Simulation summary

C3Si3N8 (space group Pm)
functional: PBE+D2
remark: doubtful: it includes the strain energy of another functional's geometry
heat of formation: -0.04 eV atom⁻¹

Be3MgO4 (space group Cm)
functional: DFT (PBE)
heat of formation: -2.60 eV atom⁻¹

Li2Ba2CS (space group P-6m2)
functional: PET-MAD-S 1.6 (machine-learned potential)
heat of formation: -0.53 eV atom⁻¹

Al4As3PO16 (space group I-4)
functional: DFT (PBEsol)
heat of formation: -2.20 eV atom⁻¹